DFT results

## substitutional F on the O site in the TiN(001)/m-HfO$_2$(010)/TiN(001) metal–insulator–metal stack, within the monoclinic HfO$_2$ layer, d = 4.4 Å from the electrode's outermost plane, interface 1, 3 Hf neighbours, 9.4×10¹³ cm^-2
LAK results
remark: one site in one model; includes another atom's leaving its site; includes a wider rearrangement of the stack; another form of the defect shifts it differently; only its sign was checked against measurements
electron injection barrier shift (positive = EWF increase): 0.12 eV